Calculated properties

With r2SCAN+rVV10, we obtain for Rb5S5U [C2/m] a formation energy of -1.44 eV/atom.